Computed values

Compound & System & Theory & Remark & Ionization energy [eV] \\
\hline
germanium telluride (GeTe) & nanosheet & HSE06@PBE & - & 4.37 \\
ordered In$_{0.5}$Ga$_{0.5}$S & nanosheet, strained -1% along both in-plane axes & r2SCAN & doubtful & 6.87 \\
indium monosulfide (InS) & nanosheet, strained +2.4% along both in-plane axes & optB88-vdW & - & 6.51 \\
lead(II) oxide (PbO) & nanosheet & LDA & - & 5.09 \\
ordered W$_{0.5}$Mo$_{0.5}$Te$_{2}$ & nanosheet, strained +1.6% along both in-plane axes & PBE & doubtful: the k-points may have missed a band edge, or a crossing of bands & 4.82 \\
GeO & sheet & r2SCAN & - & 5.98 \\
ordered W$_{0.5}$Mo$_{0.5}$S$_{2}$ & nanosheet, uniaxial ε = -1.5% along the shortest lattice translation & PBEsol & - & 5.83 \\
W$_{3}$S$_{4}$Se$_{2}$ & nanosheet & r2SCAN & doubtful & 5.93 \\